First-principles data

compound	space group	system	method	remark	E_em for hole capture at q = -4 (vertical, if radiative) [eV]
monoclinic HfO2	P21/c	As on Hf's site, net spin 0 μB at charge -3 and 1 μB at charge -4	HISS	one charge is never the lowest (negative U); the same atoms are lower as another defect; a lower electronic state was found; it has rearranged away from the named sites; the host also self-traps holes; such values missed their lab check	3.16